Calculated properties

compound & space group & system & method & result \\
\hline
In6Rh & P4/mmm & Zn_In defect (site 1 of 3), 8.33% Zn & r2SCAN meta-GGA & density of electronic states g(E) within roughly 0.4 eV on either side of the Fermi level 0.378 states/eV per atom \\
Co3Ni6Pd & P21/m & - & HISS & density of electronic states g(E) within roughly 0.4 eV on either side of the Fermi level 0.284 states/eV per atom; spin polarization near the Fermi level -33.31 %; largest on-site spin moment 2.297 μ_B \\
C3Hf6N5Zr2 & Cm & neutral v_N defect (site 1 of 5), 48-atom cell & GGA-PBEsol & density of electronic states g(E) within roughly 0.4 eV on either side of the Fermi level 0.255 states/eV per atom \\
La2FeZnO6 & R-3 & neutral Fe-on-La antisite, 40-atom cell & GGA-PBEsol & density of electronic states g(E) within roughly 0.4 eV on either side of the Fermi level 0.362 states/eV per atom; spin polarization near the Fermi level -97.80 %; net spin magnetisation per cell 13 μ_B; largest on-site spin moment 3.735 μ_B \\